Calculated properties

formula & symmetry & system & experiment & theory & remark & result \\
\hline
Fe-Pd-Ni compound Fe$_{2}$Pd$_{3}$Ni$_{3}$ & Pmmm & $\mathrm{Zn_{Ni}}$ (site 2 of 3), sublattice concentration 1/12 & - & DFT-r2SCAN & - & DOS within ~0.4 eV of E$_{F}$ 0.653 states/eV per atom; spin polarisation in the vicinity of the Fermi level -62.17 %; largest local magnetic moment (spin contribution) 3.432 μB \\
ScCuSnSe$_{2}$Te(110) slab & Cmcm & 11.3 Å thick film & - & r²SCAN+SOC & - & E$_{vac}$ − E$_{CBM}$ 4.33 eV \\
Hf4Zr2CN5 & C2/m & (010) surface, 14.5 Å film & - & DFT-PBEsol & - & surface energy σ 3.01 J/m² \\
LiAlSi$_{2}$O$_{6}$ & C222 & - & LiAlSi2O6 (spodumene, C2/c): refractive index 1.666 (at 589 nm) & HLE16 & - & orientationally averaged electronic relative permittivity ε$_{r}$,∞ 2.104; orientationally averaged refractive index in the long-wavelength limit 1.450 \\
Mg3Zn8Sn & P3m1 & - & - & vdW-DF2 & - & DOS within ~0.4 eV of E$_{F}$ 0.307 states/eV per atom \\
Pd2Te3 & R-3m & (11-20) surface, 8.1 Å film & - & DFT-r2SCAN & - & DOS within ~0.2 eV of E$_{F}$ 0.468 states/eV per atom \\
Hf$_{2}$Sn$_{2}$PtSe$_{10}$ (hafnium tin platinum selenide) & - & $\mathrm{As_{Se}}$ (site 3 of 10) in a sheet, As doping level: 10% & - & DFT-PBEsol & doubtful & electron work function 5.34 eV \\
YbNi$_{2}$Si$_{2}$ (ytterbium nickel silicide) & I4/mmm & - & - & DFT-PBEsol & - & DOS within ~0.2 eV of E$_{F}$ 1.381 states/eV per atom \\
Te & P3121 & Sn substituting for Te, 1 in 27 & - & DFT-r2SCAN & doubtful & substitution energy E$_{sub}$ 0.22 eV \\
NaCl-type cadmium sulphide & - & $\mathrm{Sn_{S}}$, sublattice concentration 1/16 & undoped CdS (phase not stated): band gap 2.4 eV (bulk macrocrystals) & r²SCANh & doubtful: the moment doesn't fit the electron count, so bands are partly filled on this k-mesh & calculated maximum bandgap in the neighbourhood of the Fermi energy 0.768 eV; calculated E$_{gap}$ (HOMO-LUMO) 0.000 eV; total magnetization of the cell 0.512 μB; largest local magnetic moment (spin contribution) 0.126 μB \\
CsPdBr$_{3}$ (cesium palladium bromide) & C2/m & (010)-oriented surface, 10.7 Å thick film & - & mBEEF & - & calculated minimum direct band gap 1.987 eV \\
YMoN3 & Pmc21 & - & - & mTASK & - & directionally averaged hole effective mass (harmonic mean) 1.183 m_e \\
Mn-Fe-Pt compound MnFe$_{2}$Pt$_{8}$ & C2/m & (100)-oriented surface, 13.3 Å thick film & - & PBEsol+DMFT & - & largest long-lived d-shell local moment in the paramagnetic state 3.975 μB; max. d-shell μ$_{inst}$ 4.077 μB \\
Sc-Zr-In compound ScZr$_{9}$In$_{2}$ & P4/mmm & $\mathrm{Sn_{In}}$, sublattice concentration 1/4 & - & r²SCAN+rVV10 & - & substitution energy E$_{sub}$ -0.48 eV \\
Ir-Zn-Al compound Ir$_{5}$ZnAl$_{4}$ & P4/mmm & - & - & DFT-PBEsol & - & formation energy -0.81 eV/atom \\
Rb$_{2}$Zn$_{3}$O$_{4}$ (rubidium zinc oxide) & C2/c & $\mathrm{V_{Rb}}^{×}$, pure-element reservoirs, 36-atom supercell & - & DFT-r2SCAN & - & energy of formation 3.04 eV \\